At the HISS level, an O vacancy near the interface of Al2O3 on GaN(0001) (1.1 Å into the amorphous Al2O3 from interface 2, the N face, (000-1), of GaN against Al2O3, total charge +2, reaction: among the atoms of H in the O vacancy + H on a nearby anion, a step that breaks N-H, Al-H, Al-O, Al-H and Al-O and forms N-Al, Al-H, Al-H and O-H) (remark: one path at one site in one model; a more direct path may be much lower; not checked against measurements) shows an E_TS − E_IS of 1.51 eV and a reverse activation energy of 1.64 eV.
At the RPBE level, an O vacancy near the interface of SiO2 on Si0.5Ge0.5(001) strained to Si (2.0 Å into the amorphous SiO2 from interface 1, total charge 0, reaction: Si-Si + HF → Si-F + H-Si) (remark: one path at one site in one model; an end point may not be fully relaxed; more than one step, with one saddle converged; not checked against measurements) shows an E_TS − E_IS of 1.13 eV.
According to HISS, a threefold-coordinated Si atom with one dangling bond and three N neighbours, near the interface between Si3N4 and the polar faces of Al0.25Ga0.75N (1.0 Å into the amorphous Si3N4 from interface 2, the N face, (000-1), of Al0.25Ga0.75N against Si3N4, total charge 0, reaction: Si-H + HF → Si-F + H2) (remark: one path at one site in one model; not checked against measurements) has an E_TS − E_IS of 2.06 eV, a reverse activation energy of 1.96 eV and a reaction energy ΔE_r (E_FS − E_IS) of 0.10 eV.
According to HISS, unsaturated Si bond on an Si atom bonded to one Ge, one O and one Si near the interface of HfO2/SiO2 on Si0.75Ge0.25(001) with the in-plane lattice constant of Si (0.6 Å into the Si0.75Ge0.25 from interface 1, the upper (001) face of Si0.75Ge0.25 against SiO2, total charge 0, reaction: Si• + H2O → Si-OH + H) (remark: one path at one site in one model; the released atom ends up bonded, not free; an end point may not be fully relaxed; the path dips below its start; not checked against measurements) has an E_TS − E_IS of 0.58 eV.
According to HISS, a regular O atom near the interface of amorphous SiO2 on rutile SnO2(101) (0.8 Å into the amorphous SiO2 from interface 1, total charge +1, reaction: O-H → H on another O, sought towards the channel's middle) (remark: one path at one site in one model; a route with other bond changes is lower; not checked against measurements) has an E_TS − E_IS of 1.81 eV and a reverse activation energy of 1.06 eV.
According to r2SCAN meta-GGA, near-interface regular Al–O bond, a-Al2O3 on a-SiO2 (0.1 Å into the amorphous Al2O3 from interface 2, total charge 0, reaction: Al-O + H2 → Al-H + H-O) (remark: one path at one site in one model; the bonds that change differ from those named; more than one step, with one saddle converged; not checked against measurements) has an E_TS − E_IS of 1.97 eV and a reverse activation energy of 1.10 eV.
According to r2SCAN meta-GGA, an O₂Ge≡Ge• centre near the GeO2/Ge(001) interface, model 2 (1.1 Å into the amorphous GeO2 from interface 1, total charge 0, reaction: Ge-H → H in one of that atom's back bonds) (remark: one path at one site in one model; the bonds that change differ from those named; not checked against measurements) has an E_TS − E_IS of 1.67 eV, a reverse activation energy of 0.93 eV and a reaction energy ΔE_r (E_FS − E_IS) of 0.73 eV.
At the HISS level, a missing O atom near the interface of noncrystalline SiO2 with the β-Ga2O3(-201) surface (1.0 Å into the β-Ga2O3 from interface 1, total charge +2, reaction: H in the O vacancy + H on a nearby anion → the vacancy + H2) (remark: one path at one site in one model; not checked against measurements) shows an E_TS − E_IS of 2.66 eV, a reverse activation energy of 0.16 eV and a reaction energy ΔE_r (E_FS − E_IS) of 2.50 eV.
At the HISS level, a C dangling bond (backed by three Si, a C adatom over a second-layer C) near the interface of SiO2 on the polar faces of 4H-SiC (model 2) (0.5 Å into the amorphous SiO2 from interface 1, the Si face, (0001), of 4H-SiC against SiO2, total charge 0, reaction: C• + H2 → C-H + H) (remark: one path at one site in one model; the released atom ends up bonded, not free; the same calculation in HSE06 missed its lab check) shows an E_TS − E_IS of 0.30 eV, a reverse activation energy of 3.27 eV and a reaction energy ΔE_r (E_FS − E_IS) of -2.96 eV.
According to HISS, a Ge dangling bond bonded to two Si atoms and one Ge atom near the interface between SiO2 and fully relaxed Si0.25Ge0.75(001) (0.9 Å into the Si0.25Ge0.75 from interface 1, total charge 0, reaction: Ge• + H2O → Ge-OH + H) (remark: one path at one site in one model; the released atom ends up bonded, not free; not checked against measurements) has an E_TS − E_IS of 1.28 eV.
According to HISS, a regular Al-O bond near the interface of Al2SiO5 on GaN(0001) (1.4 Å into the amorphous Al2SiO5 from interface 1, the Ga face, (0001), of GaN against Al2SiO5, total charge 0, reaction: among the atoms of Al-O + HF, a step that breaks O-H, O-Al, O-Al, Al-F, Al-O and Al-F and forms O-H, Al-O, Al-F and Al-O) (remark: one path at one site in one model; a more direct path may be much lower; an end point may not be fully relaxed; more than one step, with one saddle converged; not checked against measurements) has an E_TS − E_IS of 1.24 eV.
According to r²SCAN+rVV10, an O vacancy near the interface of SiO2 on GaN(1-100) (0.7 Å into the amorphous SiO2 from interface 1, total charge 0, reaction: the O vacancy + H2 → 2 H on its cations) (remark: one path at one site in one model; an end point may not be fully relaxed; more than one step, with one saddle converged; not checked against measurements) has an E_TS − E_IS of 1.68 eV.
According to HSE06 hybrid DFT, an O vacancy near the interface of orthorhombic Hf0.5Zr0.5O2(100) on amorphous SiO2 (0.3 Å into the orthorhombic Hf0.5Zr0.5O2 from interface 2, total charge 0, reaction: the O vacancy + H2 → 2 H on its cations) (remark: one path at one site in one model; an end point may not be fully relaxed; not checked against measurements) has an E_TS − E_IS of 0.93 eV, a reverse activation energy of 1.41 eV and a reaction energy ΔE_r (E_FS − E_IS) of -0.49 eV.
At the LC-ωPBE level, a near-interface Ga dangling bond with three As back-bonds at Al2O3/In0.5Ga0.5As(110) (1.2 Å into the In0.5Ga0.5As from interface 1, the upper (110) face of In0.5Ga0.5As against Al2O3, total charge 0, reaction: Ga• + H2 → Ga-H + H) (remark: one path at one site in one model; the released atom ends up bonded, not free; not checked against measurements) shows an E_TS − E_IS of 1.17 eV.
According to HSE06 hybrid DFT, a threefold-coordinated In atom (two As neighbors, one O neighbor, one dangling bond) near the Al2O3/In-terminated InAs(001) interface (0.7 Å into the InAs from interface 2, the lower cation-terminated (001) face of InAs against Al2O3, total charge 0, reaction: among the atoms of In• + HF, a step that breaks In-As and F-H and forms In-O, In-H and Al-F) (remark: one path at one site in one model; a more direct path may be much lower; not checked against measurements) has an E_TS − E_IS of 0.19 eV.
At the r²SCAN+rVV10 level, a regular Hf-O bond near the interface of the (100) face of orthorhombic HfO2 on amorphous SiO2 (0.6 Å into the orthorhombic HfO2 from interface 1, total charge 0, reaction: Hf-O + H2O → Hf-OH + H-O) (remark: one path at one site in one model; a route with other bond changes is lower; not checked against measurements) shows an E_TS − E_IS of 1.04 eV and a reverse activation energy of 0.73 eV.